DFT results

Formula & Case & Method & Remark & Reaction energy Er for occupying the vacant O site from ½F2 (charge state going from 0 to +1, electron chemical potential at the CBM, negative if downhill) [eV] & Reaction energy Er for occupying the vacant O site from ½F2 (charge state going from +2 to +1, electron chemical potential at the CBM, negative if downhill) [eV] \\
\hline
fluorine incorporated in place of oxygen in the amorphous InGaZnO4 network & at an O site originally bonded to Ga at 1.89 Å, Zn at 1.95 Å, In at 2.12 Å & HSE06 (relaxed in HSE06) & a learned potential made the glass; not checked against measurements; one site in one model & -4.83 & -4.94 \\